Calculated properties

| Formula | Space group | Method | Result |
|---|---|---|---|
| NiLaCaSi | R3m, rhombohedral | r2SCAN+rVV10 | layer thickness d (between outermost atomic centres) 3.73 Å; single-layer strain on separation from the parent crystal 0.9 %; repeat distance per layer in the bulk 7.62 Å; closest atomic contact between neighboring layers 4.40 Å |
| CdNH2I | Pmma, orthorhombic | r2SCAN+rVV10 | layer thickness d (between outermost atomic centres) 3.89 Å; repeat distance per layer in the bulk 6.07 Å; closest atomic contact between neighboring layers 2.92 Å |
| CoPd3Se8 | C2/m | r2SCAN+rVV10 | layer thickness d (between outermost atomic centres) 2.80 Å; single-layer strain on separation from the parent crystal -3.5 %; repeat distance per layer in the bulk 4.95 Å; closest atomic contact between neighboring layers 3.13 Å |
| Pd2Sr2Ba | Cmc21, orthorhombic | r2SCAN+rVV10 | layer thickness d (between outermost atomic centres) 8.77 Å; repeat distance per layer in the bulk 11.77 Å; closest atomic contact between neighboring layers 4.41 Å |
| NaMo2O2Cl6 | C2/m | r2SCAN+U+rVV10 | layer thickness d (between outermost atomic centres) 3.76 Å; repeat distance per layer in the bulk 5.89 Å; closest atomic contact between neighboring layers 3.59 Å |
| PtPdTe | C2/m, monoclinic | r2SCAN+rVV10 | layer thickness d (between outermost atomic centres) 4.77 Å; repeat distance per layer in the bulk 7.88 Å; closest atomic contact between neighboring layers 4.02 Å |
| NiAs2F12 | P-1, triclinic | r2SCAN+U+rVV10 | layer thickness d (between outermost atomic centres) 6.83 Å; repeat distance per layer in the bulk 7.93 Å; closest atomic contact between neighboring layers 2.82 Å |
| PbO (lead(II) oxide) | P4/nmm, tetragonal | r2SCAN+rVV10 | layer thickness d (between outermost atomic centres) 2.41 Å; single-layer strain on separation from the parent crystal -1.0 %; repeat distance per layer in the bulk 5.01 Å; closest atomic contact between neighboring layers 3.86 Å |